formula  symmetry  system  theory  remark  result
LuAg4  I4/m, #87  -  BEEF-vdW  -  DOS near EF (about ±0.2 eV) 0.336 states/eV per atom
(1 1 1)-oriented RhNi3 surface  Pm-3m, #221  4.1 Å thick film  PBEsol+SOC  -  DOS near EF (about ±0.2 eV) 1.601 states/eV per atom; highest spin magnetic moment among all atomic sites 0.898 μ_B; maximum on-site orbital magnetic moment (absolute value) 0.057 μ_B
PtAg3  R-3m  (11-20) surface, 7.0 Å film  hybrid DFT (HSE06)  doubtful  DOS near EF (about ±0.2 eV) 0.288 states/eV per atom
WAgCu  I4mm, #107  -  HSE12  -  DOS near EF (about ±0.2 eV) 0.422 states/eV per atom; mean Fermi velocity ⟨vF⟩ 6.281 10⁵ m/s
(1 0 0)-oriented Au3Sn4 surface  C2/m, #12  11.3 Å thick film  DFT (PBEsol)  -  DOS near EF (about ±0.2 eV) 0.396 states/eV per atom
Ru4Rh  P-3m1, #164  -  hybrid DFT (HSE06)  -  DOS near EF (about ±0.2 eV) 0.734 states/eV per atom
(0 1 0)-oriented NiAgCu2Al6 surface  Cm, #8  4.1 Å thick film  DFT (r2SCAN)  doubtful  DOS near EF (about ±0.2 eV) 0.401 states/eV per atom
AgIn4  I4/m  (100) surface, 10.3 Å film  HISS  doubtful  DOS near EF (about ±0.2 eV) 0.279 states/eV per atom
Ca2RhZn3  -  (10-10) film, about 9 Å thick (on the ordered crystal's own axes), with Y for the outermost Ca  hybrid DFT (HSE06)  -  DOS near EF (about ±0.2 eV) 0.582 states/eV per atom
(1 0 0)-oriented RhAgTe4 surface  P2/m, #10  15.4 Å thick film  hybrid DFT (HSE06)  -  DOS near EF (about ±0.2 eV) 0.247 states/eV per atom
(1 1 0)-oriented Sc2RuCo surface  Fm-3m, #225  4.4 Å thick film  DFT (r2SCAN)  -  DOS near EF (about ±0.2 eV) 0.790 states/eV per atom; spin polarization P close to the Fermi level -35.26 %; highest spin magnetic moment among all atomic sites 1.571 μ_B
Ti6In2N  -  (111) film, about 10 Å thick (on the ordered crystal's own axes), with Al for the outermost In  DFT (r2SCAN)  -  DOS near EF (about ±0.2 eV) 0.775 states/eV per atom; spin polarization P close to the Fermi level -3.74 %; highest spin magnetic moment among all atomic sites 0.697 μ_B